First-principles data

[DD-PBE0] GeLiNaO6Te (R3), at the lattice parameters of NaLiTiTeO6: onset of strong absorption (10 per μm) = 6.842 eV, reflectance at 589 nm = 6.759 %, refractive index at 589 nm = 1.703, extinction coefficient at 589 nm = 0.000, refractive index at 193 nm = 2.030, extinction coefficient at 193 nm = 0.035
[HSE06+D3] orthorhombic S2Si, (010) biaxial strain, ε = -1.5%: onset of strong absorption (10 per μm) = 5.261 eV, reflectance at 589 nm = 11.70 %, refractive index at 589 nm = 2.039, extinction coefficient at 589 nm = 0.000, refractive index at 193 nm = 2.893, extinction coefficient at 193 nm = 0.372
[DFT-r2SCAN] CuLi2S4Sb (Pc), (001) biaxial strain, ε = +1%: onset of strong absorption (10 per μm) = 1.697 eV, reflectance at 589 nm = 22.94 %, refractive index at 589 nm = 2.292, extinction coefficient at 589 nm = 1.030, refractive index at 193 nm = 2.311, extinction coefficient at 193 nm = 1.829
[evGW0@r2SCAN] F2SnSr3 (Cmcm), at 1 GPa: onset of strong absorption (10 per μm) = 2.075 eV, reflectance at 589 nm = 41.43 %, refractive index at 589 nm = 4.532, extinction coefficient at 589 nm = 0.589, refractive index at 193 nm = 1.052, extinction coefficient at 193 nm = 1.191
[DFT-HSE06] AgCl6FrKSc (F-43m): onset of strong absorption (10 per μm) = 5.216 eV, reflectance at 589 nm = 7.723 %, refractive index at 589 nm = 1.770, extinction coefficient at 589 nm = 0.000, refractive index at 193 nm = 2.143, extinction coefficient at 193 nm = 1.193
[r2SCANh] N2TeZr2 (Immm), ε_biax = +3% in the (001) plane, all other strains zero: onset of strong absorption (10 per μm) = 2.857 eV, reflectance at 589 nm = 28.07 %, refractive index at 589 nm = 3.253, extinction coefficient at 589 nm = 0.050, refractive index at 193 nm = 1.887, extinction coefficient at 193 nm = 1.450
[HLE17] Y2ScInN4 (I-4m2): onset of strong absorption (10 per μm) = 2.149 eV, reflectance at 589 nm = 31.18 %, refractive index at 589 nm = 3.472, extinction coefficient at 589 nm = 0.426, refractive index at 193 nm = 1.780, extinction coefficient at 193 nm = 1.368
[SCAN+rVV10] Hg2PbSe6Zn3 (Pmm2): onset of strong absorption (10 per μm) = 1.863 eV, reflectance at 589 nm = 32.24 %, refractive index at 589 nm = 3.376, extinction coefficient at 589 nm = 0.884, refractive index at 193 nm = 1.783, extinction coefficient at 193 nm = 1.759
[DFT-r2SCAN] AgVO3 (R-3): onset of strong absorption (10 per μm) = 1.948 eV, reflectance at 589 nm = 38.03 %, refractive index at 589 nm = 3.912, extinction coefficient at 589 nm = 1.061, refractive index at 193 nm = 2.023, extinction coefficient at 193 nm = 1.149
[r2SCAN+D3(BJ)] GeH4I3N (R3) (remark: doubtful: it relaxed to a cell whose proportions differ from the given one's by over 8%): onset of strong absorption (10 per μm) = 1.891 eV, reflectance at 589 nm = 28.97 %, refractive index at 589 nm = 3.192, extinction coefficient at 589 nm = 0.634, refractive index at 193 nm = 2.000, extinction coefficient at 193 nm = 0.778
[DFT-PBEsol] O2Y (C2/m): onset of strong absorption (10 per μm) = 4.630 eV, reflectance at 589 nm = 13.03 %, refractive index at 589 nm = 2.130, extinction coefficient at 589 nm = 0.000, refractive index at 193 nm = 2.577, extinction coefficient at 193 nm = 0.675
[TASK] Al6As3In2Sb5 (P3m1), ε_biax = -1.5% in the (0001) plane, all other strains zero: onset of strong absorption (10 per μm) = 3.134 eV, reflectance at 589 nm = 27.10 %, refractive index at 589 nm = 3.171, extinction coefficient at 589 nm = 0.059, refractive index at 193 nm = 1.451, extinction coefficient at 193 nm = 2.693